When the (11-20) surface of SnSiGe2 (P3m1) (6.2 Å film, hydrogen-capped) is calculated with DFT (r2SCAN), the conduction band minimum below the vacuum level is 3.1 eV. We ran DFT-PBEsol on the (110) surface plane of B2 CsCl (thickness t = 11.5 Å) and found that its conduction band minimum below the vacuum level is 1.0 eV. When the (001) surface of alpha-cristobalite SiO2 (P41212) (7.0 Å film) is calculated with DFT-PBEsol, the conduction band minimum below the vacuum level is 4.5 eV. As measured, SiO2 (amorphous) has an electron affinity of 0.9 eV (298 K). We ran hybrid DFT (HSE06) on the (111) surface plane of vacancy-ordered double perovskite Cs2TiCl6 (thickness t = 17.6 Å) and found that its conduction band minimum below the vacuum level is 3.9 eV.